Calculated properties

Crystal; Case; Method; Remark; Nd incorporation energy from hexagonal Nd2O3 with monoclinic ZrO2 formed [eV per Nd]; Change in the vacuum level difference across the slab relative to the undoped slab (surface closer to the dopants minus surface farther away) [eV]
a free-standing (100) film of 6 cation layers cut from polar orthorhombic (Pca21) ZrO2; polar axis c, 1×2 cell, bare, doped with 2 Nd for Zr and 1 O vacancy per 51 Å² cell, dopants in the second cation layer; r2SCAN+rVV10; not checked against measurements; 0.656; -0.67